DFT results

[MS1] ScPt2Ge (Cmcm, #63): volume = 16 Å³ per atom